First-principles data

Calculations on NiGe (nickel monogermanide) (space group Pmmn) with PBEsol yield a D_calc of 8.537 g/cm^3, a mean NN distance of 2.353 Å, a lattice constant a of 3.210 Å, a length of lattice vector b of 3.308 Å, a c of 4.811 Å and a mean Ge-site bond distance (CN = 6) of 2.440 Å.
With r²SCAN+SOC, we obtain for Cr3Si-type PtTi3 (at 3 GPa) a density of states within about 0.2 eV of the Fermi energy of 1.153 states/eV per atom.
Calculations on PbLiCsF6 (space group P312) with r²SCAN (remark: without LO-TO splitting) yield a highest phonon wavenumber at q = 0 (without LO–TO splitting) of 507 cm⁻¹.
Calculations on MoKCs2BrF5 (space group I4mm) (+1.5% biaxial strain in the (001) plane) with HSE06 yield a softest optical mode frequency at q = 0 (negative if unstable) of 47.08 cm⁻¹.